DFT results

| Crystal | Space group | Case | Functional | Remark | Result |
|---|---|---|---|---|---|
| SrGaTaO5 | C2/c | - | B1WC | - | theoretical energy gap 5.0 eV |
| Ta5WCo4 | P4/mmm | - | hybrid DFT (HSE06) | - | formation enthalpy 0.2 eV per atom |
| oxygen (O) | P42/mnm | at 1.5 GPa | DFT-LDA | - | net spin moment 1.0 μB per atom |
| MgCd3Se2Te2 | Cmm2 | - | mBJ | - | strong-absorption onset (α = 10 μm⁻¹) 3.219 eV; reflectance R at λ = 589 nm 20.57 %; refractive index at 589 nm 2.659; refractive index at 193 nm 2.140; optical extinction coefficient at a wavelength of 193 nm 1.601 |
| TaPd2In | P4/mmm | - | vdW-DF-cx | - | electronic density of states near the Fermi level (within about 0.2 eV) 0.739 states/eV per atom; ⟨v_F⟩ 3.694 10⁵ m/s |
| Cu2HgSnTe4 | I-4 | - | HSE12s | - | theoretical energy gap 0.4 eV |
| OsNi6Cu | P4/mmm | - | DFT (PBEsol) | - | C33 325.1 GPa; C44 154.6 GPa; ν_H 0.306; longitudinal acoustic velocity (polycrystalline average) 5.827 km s⁻¹; aggregate shear-wave velocity V_S 3.080 km s⁻¹; Debye temperature (elastic) 462.3 K |
| NaBrF6 | R-3m | - | AM05 | doubtful: the cell is unstable against strain in DFT | C11 6.82 GPa; C12 32.37 GPa; C13 19.26 GPa; C33 53.24 GPa; C44 10.95 GPa |